{"compound": "Zn substituting for one Mo atom in the first layer of the Mo(110) surface", "method": "rev-vdW-DF2", "height h of Zn above the top atoms of the bare surface [angstrom]": 0.21, "deviation of the zinc atom from the regular lattice position [angstrom]": 0.21, "Zn–Mo nearest-neighbour distance [angstrom]": 2.81, "Bader charge on Zn [e]": -0.19, "maximum host-atom displacement [angstrom]": 0.09}
{"compound": "single Zn dopant replacing a host atom 3.7 Å under the Rh(100) surface", "method": "rev-vdW-DF2", "height h of Zn above the top atoms of the bare surface [angstrom]": -3.75, "deviation of the zinc atom from the regular lattice position [angstrom]": 0.02, "Zn–Rh nearest-neighbour distance [angstrom]": 2.70, "Bader charge on Zn [e]": 0.44, "maximum host-atom displacement [angstrom]": 0.02}
{"compound": "Zn substituting for one Si atom in the topmost atomic layer of Si-terminated C54 TiSi2(111)", "system": "indexed with a < b < c", "method": "rev-vdW-DF2", "remark": "the clean surface is partly reconstructed", "height h of Zn above the top atoms of the bare surface [angstrom]": 0.36, "deviation of the zinc atom from the regular lattice position [angstrom]": 0.54, "Zn–Si nearest-neighbour distance [angstrom]": 2.61, "Zn–Ti nearest-neighbour distance [angstrom]": 2.72, "Bader charge on Zn [e]": -0.12, "maximum host-atom displacement [angstrom]": 0.18}
{"compound": "substitutional Zn at the Rh site 0.2 Å below the Al/Rh-terminated RhAl(110) surface", "method": "rev-vdW-DF2", "height h of Zn above the top atoms of the bare surface [angstrom]": 0.27, "deviation of the zinc atom from the regular lattice position [angstrom]": 0.46, "Zn–Al nearest-neighbour distance [angstrom]": 2.69, "Zn–Rh nearest-neighbour distance [angstrom]": 2.88, "Bader charge on Zn [e]": -0.24, "maximum host-atom displacement [angstrom]": 0.15}